Simulation summary

Ti_Bi in tetragonal LuBi2O4Cl in P4/mmm (dopant: Ti, 25%) was studied in r2SCANh, where its theoretical highest occupied to lowest unoccupied eigenvalue gap equals 1.613 eV, its net spin magnetisation per cell equals 1 μ_B and its largest local magnetic moment (spin contribution) equals 0.785 μ_B.

Within DFT-PBE, Si_Ga in CuAu-type CuGaSe2 (1 in every 8 substituted) is found to have a theoretical highest occupied to lowest unoccupied eigenvalue gap of 0.000 eV.

Within PBE+D3(BJ), monoclinic ordered In0.2Ga0.8Sb in Cm is found to have a theoretical highest occupied to lowest unoccupied eigenvalue gap of 0.018 eV.

trigonal ordered Hf0.75Ti0.25S1.25Se0.75 in P3m1 was studied in vdW-DF2, where its theoretical highest occupied to lowest unoccupied eigenvalue gap equals 0.192 eV.

Neutral Ge_Pb (site 2 of 3) in trigonal Pb3GeSi3C5 in P3m1 (supercell size: 36 atoms) was studied in DFT-PBE, where its theoretical highest occupied to lowest unoccupied eigenvalue gap equals 0.000 eV.

Neutral Vac_Al in orthorhombic ordered Ga0.75Al0.25N in Amm2 (supercell size: 32 atoms) was studied in SCAN, where its theoretical highest occupied to lowest unoccupied eigenvalue gap equals 0.047 eV.

Neutral Va_O (2-fold site) in β-Mn2V2O7 in C2/m (supercell size: 33 atoms) was studied in DFT-PBE (remark: not the ground state), where its theoretical highest occupied to lowest unoccupied eigenvalue gap equals 0.000 eV.

Within DFT-PBE, Ge5Si3 in Cm is found to have a theoretical highest occupied to lowest unoccupied eigenvalue gap of 0.029 eV.

Within DFT-PBEsol, In_Sn (next to 3 Si and 1 Sn) in monoclinic ordered Sn0.4Si0.6 in C2/m (dopant: In, 12.5%) is found to have a theoretical highest occupied to lowest unoccupied eigenvalue gap of 0.000 eV.

Ti_Bi in rhombohedral BiSbSe2Te in R3m (1 in every 7 substituted) was studied in r2SCAN0, where its theoretical highest occupied to lowest unoccupied eigenvalue gap equals 1.178 eV, its net spin magnetisation per cell equals 1 μ_B and its largest local magnetic moment (spin contribution) equals 0.048 μ_B.

As_S (site 3 of 5) in trigonal ordered MoS1.25Se0.75 in P3m1 (dopant: As, 20%) was studied in r2SCAN+D3(BJ), where its theoretical highest occupied to lowest unoccupied eigenvalue gap equals 0.000 eV.

Within DFT-PBE, a neutral C-on-Si antisite (next to 3 Si and 1 Sn) in Si2CSn in R3m (28-atom cell) is found to have a theoretical highest occupied to lowest unoccupied eigenvalue gap of 0.000 eV.

Within revPBE+D3(BJ), I_Se in monoclinic BiSb3SeTe5 in Cm (1 in every 4 substituted) is found to have a theoretical highest occupied to lowest unoccupied eigenvalue gap of 0.000 eV.

tetragonal NaLaBiI in P4/mmm was studied in PBEsol+D3, where its theoretical highest occupied to lowest unoccupied eigenvalue gap equals 0.000 eV.

C_N (site 1 of 4) in monoclinic ordered Ga2.5Al0.5N2P in Cm (dopant: C, 25%) was studied in PBE+D3(BJ), where its theoretical highest occupied to lowest unoccupied eigenvalue gap equals 0.000 eV.

Within DFT-PBE, Bi_Ge in a sheet of GeSe2 (1 in every 12 substituted) is found to have a theoretical highest occupied to lowest unoccupied eigenvalue gap of 0.000 eV.

Within DFT (LDA), Se_P (site 1 of 4) in monoclinic ordered In0.8Ga0.2P0.8As0.2 in Cm (1 in every 12 substituted) is found to have a theoretical highest occupied to lowest unoccupied eigenvalue gap of 0.000 eV.

Within DFT-PBEsol, neutral As_Sb (site 2 of 4) in monoclinic InGaAlSb2As in Pm (supercell size: 24 atoms) is found to have a theoretical highest occupied to lowest unoccupied eigenvalue gap of 0.000 eV.

Neutral As_Al (site 3 of 6) in monoclinic GaAl6As7 in Cm (supercell size: 42 atoms) was studied in HSE06@PBE, where its theoretical highest occupied to lowest unoccupied eigenvalue gap equals 0.680 eV.

Within BLYP, a neutral Si vacancy (site 2 of 6) in SiGe in P3m1 (48-atom cell) is found to have a theoretical highest occupied to lowest unoccupied eigenvalue gap of 0.000 eV.

P_S (site 2 of 3) in trigonal SnSSe in P3m1 (1 in every 12 substituted) was studied in PBE+D3(BJ), where its theoretical highest occupied to lowest unoccupied eigenvalue gap equals 0.000 eV.

Bi_W in hexagonal ordered W0.5Mo0.5Te2 in P-6m2 (-1.6% (0001) epitaxial strain, dopant fraction 1/4) was studied in DFT-PBE, where its theoretical highest occupied to lowest unoccupied eigenvalue gap equals 0.000 eV.

Within DFT-PBE, rhombohedral ordered InAl0.75Ga0.25Se3 in R3 is found to have a theoretical highest occupied to lowest unoccupied eigenvalue gap of 0.000 eV.

Within r2SCANh, neutral Vac_Se (site 1 of 4) in trigonal MoSeTe in P3m1 (supercell size: 36 atoms) is found to have a theoretical highest occupied to lowest unoccupied eigenvalue gap of 0.000 eV.

rhombohedral SnBiSbSe4 in R3m was studied in DFT-PBE, where its theoretical highest occupied to lowest unoccupied eigenvalue gap equals 0.139 eV.

Within optB86b-vdW, As_Se (site 1 of 6) in trigonal HfZrSnSe6 in P3m1 (1 in every 24 substituted) (remark: doubtful: the moment doesn't fit the electron count, so bands are partly filled on this k-mesh) is found to have a theoretical highest occupied to lowest unoccupied eigenvalue gap of 0.000 eV.

Neutral In_i in rhombohedral ordered In0.5Ga0.5AlSe3 in R3 (supercell size: 30 atoms) was studied in DFT-r2SCAN, where its theoretical highest occupied to lowest unoccupied eigenvalue gap equals 0.000 eV and its theoretical widest gap in the density of states around EF equals 0.208 eV.

Ge substituting for P (site 2 of 3) in Al4P3As in R3m (1 in 12) was studied in DFT-HSE06, where its theoretical highest occupied to lowest unoccupied eigenvalue gap equals 0.000 eV.

Al_Si in tetragonal ordered Si0.5Sn0.25Ge0.25 in P-4m2 (dopant: Al, 12.5%) was studied in DFT-PBE, where its theoretical highest occupied to lowest unoccupied eigenvalue gap equals 0.000 eV.

Within PBE+D3, Sb_Sn (site 1 of 2) in trigonal SnSi2 in P3m1 (dopant: Sb, 25%) is found to have a theoretical highest occupied to lowest unoccupied eigenvalue gap of 0.000 eV.

Within optB88-vdW, Cd_Al in orthorhombic MnFe2Al in Immm (+0.75% biaxial strain in the (100) plane (cubic {110}), 1 in 8 substituted) is found to have a theoretical highest occupied to lowest unoccupied eigenvalue gap of 0.000 eV.

Within DFT-PBE, Sb substituting for N in Ga4PN3 in P-43m (1 in 12) is found to have a theoretical highest occupied to lowest unoccupied eigenvalue gap of 0.000 eV.